We ran transition-state theory on PBEsol with r²SCAN+rVV10's prefactor on a single Mn adatom at a close-packed step of Al(100) (remark: the same calculation in r2SCAN+rVV10 missed its lab check on barriers; the adatom is metastable, as it's lower once it enters or rearranges the surface; the prefactor is assumed, and may be tenfold off; only a scale, as the barrier is under 3 kT) and found that its rate per path of descending the step by exchange (250 °C) is 4.3e+11 s⁻¹ and its rate per path of descending the step by exchange (400 °C) is 7.3e+11 s⁻¹.